crystal	functional	remark	harmonic free energy of adsorption at 10 Pa (200 °C) [eV]	harmonic free energy of adsorption at 10 Pa (300 °C) [eV]	harmonic free energy of adsorption at 10 Pa (400 °C) [eV]
TiBr4 on the silicon-terminated (021) surface of C49-phase TiSi2 (lattice parameters a < c < b)	optB88-vdW//rev-vdW-DF2	the same calculation in rev-vdW-DF2 missed its lab check on binding energies; some starts fell apart, so it may be short-lived	0.61	0.86	1.11
CH3NC(CH3)NCH2 adsorbed on Ru(10-15)	optB88-vdW//rev-vdW-DF2	the same calculation in rev-vdW-DF2 missed its lab check on binding energies	-2.26	-1.96	-1.67
SiClF3 adsorbed on Si-terminated hexagonal MoSi2(10-11)	rev-vdW-DF2	this method missed its lab check on binding energies	0.88	1.11	1.33
BH2N(CH3)2 on Mo(111)	rev-vdW-DF2	this method missed its lab check on binding energies	-0.65	-0.38	-0.11